DFT results

r2SCAN-D4//ωB97X-D3(BJ) predicts that the gas-phase ion-pair formation e⁻ + ZnMe(CH2tBu) → Zn(CH2tBu)⁺ + CH3⁻ + e⁻ (remark: not checked against measurements) has a thermochemical threshold energy at 0 K of 9.81 eV. r2SCAN-D4//ωB97X-D3(BJ) predicts that the reaction CoCl(CO)3(g) + e⁻ → Co(CO)3⁺(g) + Cl(g) + 2e⁻ (remark: not checked against measurements; a ground state's spin is unsure) has a thermochemical threshold energy at 0 K of 11.18 eV.